Calculated properties

| Compound | Case | Functional | Remark | Bader charge of C (ground state) [e] | Bader charge of C (with the core hole, counting its charge) [e] | Adsorbate's gain of Bader electrons with the core hole (which overstates the charge transfer) | Range of the initial-state C 1s shifts over the like atoms (highest less lowest) [eV] |
|---|---|---|---|---|---|---|---|
| clean ($\bar{1}$11)-oriented monoclinic HfO$_{2}$ surface | C atom (in C2H6ClSi; bonded to 3 H and Si; one of 2 alike) of reacted SiMe2Cl2 (split into C2H6ClSi (on Hf and O) and Cl (on Hf)), surface concentration Γ = 0.76 nm⁻² | r2SCAN on r2SCAN+rVV10 geometries | other products may be lower | -0.79 | -1.44 | 0.13 | 0.11 |